Simulation summary

PBEsol run on Mn3MoTi2, (110)-oriented film, t ≈ 8 Å, outermost Mn atoms replaced with Re finished: electronic density of states near the Fermi level (within about 0.2 eV) = 0.915 states/eV per atom
MS-B86bl run on monoclinic CdNa6Ge2 (C2/m), neutral v_Ge, 36-atom supercell, referenced to the pure elements (remark: doubtful: it includes the strain energy of another functional's geometry) finished: formation enthalpy = 1.1 eV
HSE12 run on Nb5CrMn4 (P4/mmm), (110) surface, 6.4 Å film (remark: doubtful: it includes the strain energy of another functional's geometry) finished: surface energy γ = 0.8 J/m2
LDA run on trigonal MnMg3N3 (P-3), neutral H_i, 42-atom host supercell finished: M_tot per cell = 1 μ_B, maximum spin magnetic moment on a single atom = 2.208 μ_B
PBEsol run on monoclinic AlAu6Pd2 (C2/m) finished: V/N = 16 A^3/atom
rVV10 run on half-Heusler ZrNiGe (F-43m), (110) surface, 10.3 Å film finished: calculated bandgap = 0.0 eV
MS-PBEl run on monoclinic Ge6Si5C (Pm) finished: electronic density of states near the Fermi level (within about 0.4 eV) = 0.052 states/eV per atom
PET-OMat-S (machine-learned potential) run on orthorhombic ordered Sr0.5Ca0.5Ag3 (Pmm2) finished: bulk modulus = 36 GPa
optB86b-vdW run on Nb2Co3Cu (R-3m) finished: electronic density of states near the Fermi level (within about 0.4 eV) = 1.450 states/eV per atom
HSE06 run on Mg3Si2 (P4/mbm), Ge substituting for Si, 1 in 16 finished: substitution energy E_sub = -0.2 eV
optPBE-vdW run on tetragonal CuBaAs (I4_1md), (100) slab, 8.8 Å thin film (remark: doubtful: it includes the strain energy of another functional's geometry) finished: surface energy γ = 0.9 J/m2
HSEsol run on tetragonal AuMoTi2 (P4/mmm), (110) slab, 4.5 Å thin film finished: electronic density of states near the Fermi level (within about 0.2 eV) = 0.563 states/eV per atom
PBEsol run on monoclinic CdSbP (C2) finished: V/N = 26 A^3/atom
PBEsol run on monoclinic Hg3Cd5Se4Te4 (Pm), Ag_Hg (site 1 of 3), 1 of 6 replaced finished: substitution energy E_sub = 0.7 eV
rVV10 run on Sn2WMo2S10 (Cm) finished: enthalpy of formation = -0.5 eV atom⁻¹
PBEsol+DMFT run on trigonal NbTi2Zr3N6 (P3m1) finished: maximum PM-phase persistent d-shell moment = 0.099 μ_B, highest instantaneous on-site magnetic moment of the d electrons = 1.604 μ_B